Computed values

Formula  System  Functional  Remark  Result
second transition state in the aqueous cleavage of the Si-O bond of Si(OH)-O at a corner of the cube Si8O12, whose other corners bear H (a cluster model of SiO2) by water  3 further explicit waters, in pure water, associative path; at this point: Si-O breaks and 4 H transfers  B3LYP-D4/C-PCM  -  Si-O distance (bond to the leaving group) 2.016 Å; magnitude of the imaginary frequency 315 cm-1
O at the coincidence interface of Ru(0001) with O-terminated α-quartz SiO2(0001)  one solute atom per 0.82 nm², matched at 13:4 surface cells, rotated by 13.9°, SiO2 strained by -0.9% and -0.9%  r²SCAN  not checked against measurements; an idealized interface, with no sites tried inside the SiO2  segregation energy from an interstitial site in bulk Ru (negative if bound) (most stable site) -3.42 eV
H-transfer step from adsorbed CH$_3$CH$_2$O to the W(110) surface, CH$_3$CH$_2$O* → CH$_3$CHO* + H*  -  rev-vdW-DF2  not checked against measurements  reaction energy (each species adsorbed separately) -0.30 eV
a shorted capacitor of wurtzite Al0.67Sc0.33N (0001) between B-ended TiB2(0001) electrodes  8 cation planes thick, ordered alloy with zigzag chains of the rarer cation, AlB2-type TiB2 strained to fit the film, abrupt single-domain model, planes counted from the interface that the polarization points away from  r2SCAN+rVV10  not checked against measurements; the electrode is strained by up to 6.8%; an electrode reconstructed  mean cation Bader charge in cation plane 1 2.23 e; mean cation Bader charge in cation plane 2 2.23 e; mean cation Bader charge in cation plane 3 2.23 e; mean cation Bader charge in cation plane 4 2.23 e; mean cation Bader charge in cation plane 5 2.23 e; mean cation Bader charge in cation plane 6 2.22 e
first intermediate in the aqueous cleavage of the Y-O bond of Y(OH)2(H2O)-OSi(OH)3 (a cluster model of a silicate of Y) by H3PO4  3 further explicit waters, etchant at 1 mol/L, a path on which the metal first binds the new group; at this point: with the bond whole and a new group other than water on the metal  ωB97M-V/SMD//B3LYP-D4  -  Y-O Wiberg bond order (bond to the leaving group) 0.64; intrinsic atomic orbital charge on the central Y 1.51 e; intrinsic atomic orbital charge on the leaving O -1.00 e
gas-phase ligand exchange between SiHCl$_3$ and AlI$_3$ to form SiHCl$_2$I and AlClI$_2$  -  transition-state theory with Eckart tunneling on CCSD(T)//ωB97X-D3(BJ)  not checked against measurements; its basis overbinds saddles with such heavy atoms, so the barrier is probably too low  log10 of the rate constant in cm³ molecule⁻¹ s⁻¹ (100 °C, high-pressure limit) -24.2; log10 of the rate constant in cm³ molecule⁻¹ s⁻¹ (200 °C, high-pressure limit) -22.3; log10 of the rate constant in cm³ molecule⁻¹ s⁻¹ (300 °C, high-pressure limit) -21.1; log10 of the rate constant in cm³ molecule⁻¹ s⁻¹ (400 °C, high-pressure limit) -20.2
dissociation of an isolated GaHBr$_2$ molecule into GaBr$_2$ and H⁻ upon capture of a free electron  -  PBE0-D3(BJ)//ωB97X-D3(BJ)  not checked against measurements  thermochemical threshold energy at 0 K 2.44 eV
Li interstitial in hydrogenated amorphous silicon nitride (a-SiN:H, 20 at.% H)  charge 0, mean over cells  r²SCAN  the glass is a bond-switching model; charge or spin leaves the guest in some cells  Bader charge of Li (at the transition state of migration) 0.90 e; net spin moment (at the transition state of migration) 1 μB; distance from Li to its nearest atom (at the transition state of migration) 1.87 Å; strain energy of the glass (at the transition state of migration) 2.48 eV
α-cristobalite SiO$_2$(101) with 4.9 Q³ silanols/nm²  C atom (in C4H12NO3Si; bonded to 3 H and Si; one of 2 alike) of the adsorbed product of the step O-SiMe2(NMe2)* + O3 → O-SiMe2(NMeCH2-OOOH)* (earlier: SiMe2(NMe2)2 binds at O-H and loses NMe2 as HNMe2), coverage 0.61 per nm²  r2SCAN ΔSCF on r2SCAN+rVV10 geometries  not checked against measurements; the product may have lower forms  core-level C 1s binding-energy shift (relative to C bonded to 3 H and Si in gaseous SiMe2(NMe2)2) 0.22 eV; initial-state part of the C 1s shift (relative to C bonded to 3 H and Si in gaseous SiMe2(NMe2)2) 0.76 eV; final-state (screening) part of the C 1s shift (relative to C bonded to 3 H and Si in gaseous SiMe2(NMe2)2) -0.54 eV
fluorinated wurtzite ZnO(10-10), with 11.9 F per nm²  ligand transfer F* + AlH(CH3)2 → H* + AlF(CH3)2, which hands H to a top Zn atom (originally bonded to 4 F and 1 O), 1.34 nm² cell  r2SCAN+rVV10  the surface is metastable, as it has a lower form  zero-point correction to the activation barrier (from the adsorbed state) -0.06 eV; zero-point correction to the transition-state energy (relative to the separated reactants) 0.05 eV; zero-point correction to the adsorption energy before reaction 0.11 eV; zero-point correction to the reaction energy (from the separated reactants to the separated products) 0.00 eV
isolated neutral Sr–Mo diatomic system  lowest electronic state found, head-on collision, by centre-of-mass energy  scalar-relativistic Hartree-Fock  not checked against measurements  distance of closest approach (at 1000 eV) 0.653 Å; distance of closest approach (at 3000 eV) 0.4661 Å
Al(CH₃)Cl₂(a) → AlCl₂(a) + CH₃(a), θ-CuAl₂(001), Al termination  -  harmonic transition-state theory on rev-vdW-DF2  this method missed its lab check on barriers  log10 of the forward rate constant in s⁻¹ (200 °C) 4.9; log10 of the forward rate constant in s⁻¹ (300 °C) 6.1; log10 of the forward rate constant in s⁻¹ (400 °C) 7.1; log10 of the backward rate constant in s⁻¹ (300 °C, per site at unit coverages) 7.6; log10 of the reaction probability per collision from the gas (300 °C) 0.0
the reaction CHOH* → COH* + H* on Mo/N-terminated β-Mo2N(001)  -  r2SCAN+rVV10//rev-vdW-DF2  the same calculation in rev-vdW-DF2 missed its lab check; the program warned about an electronic state; only an estimate, as no saddle converged  activation barrier from the adsorbed reactant 0.36 eV
monoclinic hafnium oxide  N on the O site, on the O site with 3 Hf neighbours at a mean 2.08 Å, net spin 0 μB at charge +3 and 1 μB at charge +2, in a metastable form at charge +3  DD-r2SCAN + one-dimensional multiphonon theory with HSE06 coupling  one charge is never the lowest (negative U); a lower electronic state was found; the host also self-traps holes; the repulsion is overstated; such values missed their lab check badly, and real capture can be far faster  direct multiphonon capture cross-section at 300 K (hole capture at charge +2) 1.7e-20 cm²
isolated neutral Ne–La diatomic system  lowest electronic state found, relative to the separate atoms  scalar-relativistic LDA  not checked against measurements  interaction energy (0.2 Å apart) 9885.1 eV; interaction energy (0.25 Å apart) 6075.1 eV; interaction energy (0.3 Å apart) 4023.1 eV; interaction energy (0.35 Å apart) 2783.9 eV; interaction energy (0.4 Å apart) 1961.1 eV; interaction energy (0.45 Å apart) 1410.7 eV
NaCl-type MgO–BeO superlattice with (110) orientation  4 and 2 cation planes in turn, stress-free  HSE06 on r2SCAN+rVV10 geometries  not checked against measurements  energy relative to 0.667 rock-salt MgO + 0.333 wurtzite BeO 184.1 meV per formula unit
trivalent Ge center back-bonded to two Ge atoms and one O atom near the Ge(001)/Al$_2$O$_3$ interface  0.3 Å into the Ge from interface 2, the lower (001) face of Ge against Al2O3, total charge 0, reaction: Ge• + H2 → Ge-H + H  r2SCAN+rVV10 + transition-state theory with a kT/h prefactor  one path at one site in one model; the released atom ends up bonded, not free; an end point may not be fully relaxed; more than one step, with one saddle converged; not checked against measurements  log10 of the zero-point-corrected reverse rate per second (at 125 °C) 6.0; log10 of the zero-point-corrected reverse rate per second (at 400 °C) 9.0
3C-silicon carbide  pair made of a C vacancy defect and N on the C site, 3C polytype, charge 0, spin 1/2, about Cs symmetry, nucleus: N with 3 Si at 1.79 to 1.80 Å, part of the defect, 3.63 Å from the atom with the most spin  r2SCAN on HSE06 geometries  in a test radical the isotropic part was over 25% off the all-electron value  isotropic ¹⁴N hyperfine coupling a -2.79 MHz; axial ¹⁴N hyperfine coupling b (A∥ = a + 2b) -0.17 MHz
a-HfO$_2$/a-InGaZnO$_4$ interface with a nearby oxygen vacancy  5.6 Å into the amorphous HfO2 from interface 2, total charge +2, reaction: H in the O vacancy + H on a nearby anion → the vacancy + H2  HISS  one path at one site in one model; the H2 is bound to the site; an end point may not be fully relaxed; may include a change elsewhere in the stack; more than one step, with one saddle converged; the reactants have a lower arrangement; not checked against measurements  forward barrier 0.14 eV
Al$_{0.67}$Sc$_{0.33}$N with 16.7% cation-site B doping in the layered-hexagonal (h-BN-type) phase, layers held planar  clamped to the wurtzite phase's (0001) plane at +3% biaxial strain, one quasi-random Al24Sc16B8N48 cell  r²SCAN  not checked against measurements  lattice constant a 3.317 Å; lattice constant c 4.630 Å
glassy ZrO$_2$  reaction Zr-O + NH3 → Zr-NH2 + H-O of one molecule with one Zr-O bond, mean over 2 typical bonds  rev-vdW-DF2 on r2SCAN+rVV10 geometries  barely checked against measurements; a learned potential made the glass; probably about 0.2 eV too low, to judge by coupled cluster on molecules; the search is unsure in glasses with a metal; the molecule may have easier ways to react; at some sites the attacked bond doesn't fully break; at some sites it includes a lasting rearrangement of the glass  transition-state energy (relative to the free gas and the empty glass) 2.80 eV
LaF$_3$(0001)  reaction La(Me2amd)3* → La vacancy + La(Me2amd)3(g) (Me2amd = N,N'-dimethylacetamidinate) at a top La atom (originally bonded to 9 F), 1.33 nm² cell  r2SCAN+rVV10  not checked against measurements; a state may be metastable; crowded by its periodic images  desorption energy of the etch product 4.22 eV
MoCl$_4$(ads) → MoCl$_3$(ads) + Cl(ads) on Mo(110) at a Cl precoverage of 8.0 nm⁻²  1.12 nm² cell  RPBE//rev-vdW-DF2  the barrier may be far too high, as the path may not begin at the reactant's lowest pose  energy of the transition state less that on the clean surface, both relative to the gas 6.16 eV
gaseous SiH(NEt2)  name: (diethylamido)hydridosilicon  PBE0-D3(BJ)//ωB97X-D3(BJ)  not checked against measurements  vertical ionization energy 8.12 eV; adiabatic ionization energy 7.64 eV